Calculated properties

compound & system & theory & remark & result \\
\hline
N substituting for O, with H added, near the a-Al$_{2}$O$_{3}$/a-InGaZnO$_{4}$ interface & 2.7 Å from interface 2 on the amorphous InGaZnO$_{4}$ side & r²SCAN & one site in one model; the passivant doesn't stay bonded at the defect; this method missed its lab check & O-H bond length (charge state +6) 0.972 Å; harmonic O-H stretch wavenumber (charge state +6) 3656 cm-1; anharmonic O-H stretch wavenumber (charge state +6) 3479 cm-1; harmonic O-D stretch wavenumber (charge state +6) 2662 cm-1; anharmonic O-D stretch wavenumber (charge state +6) 2567 cm-1 \\
α-cristobalite SiO$_{2}$(101) surface with 4.9 single silanol groups per nm² & band of the Si-O stretch of OH bonded to Si (mixed with the bend of OH bonded to Si; motion of the slab's own bonds; one mode per cell) at the reacting site before the step O-MoCl3(OH)* + H2O → O-MoCl2(OH)2* + HCl (earlier: MoCl5 binds at O-H and loses Cl as HCl, then H2O replaces the grafted group's Cl with OH, releasing HCl), simulation cell of 1.6 nm² & r²SCAN+rVV10 & such values missed their lab check in r2SCAN+rVV10 & harmonic wavenumber 915 cm-1 \\
gas-phase ligand exchange Ti(CH3)2Cp2 + AlH3 → TiH(CH3)2Cp + AlH2Cp & - & transition-state theory with Eckart tunneling on PW6B95-D3(BJ)//ωB97X-D3(BJ) & not checked against measurements & log10 of the rate constant in cm³ molecule⁻¹ s⁻¹ (100 °C, high-pressure limit) -18.4; log10 of the rate constant in cm³ molecule⁻¹ s⁻¹ (200 °C, high-pressure limit) -17.1; log10 of the rate constant in cm³ molecule⁻¹ s⁻¹ (300 °C, high-pressure limit) -16.5; log10 of the rate constant in cm³ molecule⁻¹ s⁻¹ (400 °C, high-pressure limit) -16.1 \\
wurtzite gallium(III) nitride & $\mathrm{Mn_{Ga}}$–$\mathrm{V_{Ga}}$, charge 0, spin 5/2, about Cs symmetry, nucleus: Mn with 4 N at 1.72 to 1.98 Å, part of the defect and with the most spin & HSE & transition-metal guests' couplings missed their lab check; may be spin-contaminated; the orbital term is left out, and may be large & principal ⁵⁵Mn hyperfine value (smallest in size) -14.4 MHz; principal ⁵⁵Mn hyperfine value (middle in size) -44.9 MHz; principal ⁵⁵Mn hyperfine value (largest in size) -124 MHz; core-polarization part of the isotropic ⁵⁵Mn hyperfine coupling -156 MHz \\
p(2×2)-reconstructed clean Si(100) with buckled dimers & one impact of a neutral 25 eV Ar atom, at 75° polar incidence onto a 0 K slab, trajectory passing 1.56 Å from Si at the top and 1.55 Å from Si 0.7 Å lower, depths measured from the host's highest atom, positive downward, negative above & r²SCAN molecular dynamics & one trajectory, not a mean & gain in potential energy (at 180.9 fs) 2.89 eV; gain in potential energy (at 223.4 fs) 2.35 eV \\
an N dangling bond (backed by two Si) with added H near the interface of SiO2 on Si3N4 (model 2) & 1.6 Å into the amorphous Si3N4 from interface 2 & TASK & one site in one model; one charge is only metastable; the glass itself may hold the carrier; a lower structure may be missing; the carrier is trapped on other atoms nearby; the same calculation in HSE06 missed its lab check & transition level above valence band of amorphous Si3N4 (+1/0) -0.53 eV \\
amorphous In-Ga-Zn oxide (In:Ga:Zn = 2:3:1) & O atom (bonded to 1 In, 1 Ga and 1 Zn; 3.40 Å from the defect) at an O vacancy holding one H (charge +1; as H on metal; the missing O was bonded to 2 In and 2 Ga; nearest metals Ga at 1.9 Å, In at 2.3 Å, Ga at 2.5 Å, In at 2.8 Å and Ga at 3.6 Å) & r²SCAN & such values missed their lab check; a learned potential made the glass & quadrupole coupling C_Q of ¹⁷O 4.64 MHz; field-gradient asymmetry η 0.32 \\
rearranged form of bare monoclinic HfO2(001), then modified (added HCl: 5.7 per nm²) & recoil ejection of HfCl2 from the surface, 10.75 eV recoil along the outward surface normal applied to HfCl$_{2}$ as a unit, bridging ligands included, 5 Hf-O and 1 Cl-Hf surface bonds, Hf 2.20 Å beneath the topmost atom, 1.06 nm² supercell, T = 0 K, single MD trajectory, fragment taken as the kicked atoms with any ligands carried along, less any that detached & r²SCAN molecular dynamics & may be off, as the trajectory didn't conserve energy well & magnetic moment within the departing fragment's atomic spheres (at 317.39 fs) 0.00 μB; magnetic moment within the departing fragment's atomic spheres (at 498.89 fs) 0.00 μB; magnetic moment within the departing fragment's atomic spheres (at 601.79 fs) 0.00 μB \\